Simulation summary

Formula & Symmetry & Functional & Bulk modulus [GPa] \\
\hline
Sc6InGaN8 & Immm & PET-OMat-S (machine-learned potential) & 191 \\
TaCo2Al & P4/mmm & DFT-PBEsol & 217 \\
KIn2Ga & F-43m & DFT-PBEsol & 31 \\
ordered SnS0.5Se1.5 & P2/m & SevenNet-0+D3(BJ) (machine-learned potential) & 36 \\
PtIr2Au3 & P4mm & PET-MAD-S 1.6 (machine-learned potential) & 175 \\
LiTlGe & P63mc & DFT-PBEsol & 43 \\
Fe2InSb & P21 & PET-OMat-S (machine-learned potential) & 61 \\
BiSbSeTe2 & R3m & PET-OMat-S+D3(BJ) (machine-learned potential) & 44 \\
Ba4Y2ScInSe10 & Cm & PET-MAD-S 1.6 (machine-learned potential) & 35 \\
In2TeSe & R3m & MACE-MPA-0+D3(BJ) (machine-learned potential) & 25 \\
Ti2TaNi2PdGe3 & Amm2 & PET-OMat-S (machine-learned potential) & 162 \\
ordered HfSe1.75Te0.25 & Pm & PBE+D3(BJ) & 34 \\
Li2ZrSiO5 & P4/nmm & rigid-ion Morse (force field) & 176 \\
HfMoFe2Sb2 & R3m & DFT-PBEsol & 173 \\
ordered Sc0.125In0.375Ga0.5N & P1 & PET-MAD-S 1.6 (machine-learned potential) & 159 \\
tetragonal platinum(II) sulfide & - & MACE-MPA-0 (machine-learned potential) & 120 \\